Simulation summary

Q: What does DFT (LDA) give for Ba2AlNbO6 in Fm-3m (remark: doubtful)?
A: The effective mass of electrons is 0.98 m₀.

Task: estimate the MACE-MPA-0 (machine-learned potential) result for brownmillerite-type In2Sr2O5 (+2.4% biaxial strain in the (100) plane).
Answer: strain-induced change in total energy 8.107 meV/atom and avg. in-plane stress (+ = tension) 3.266 GPa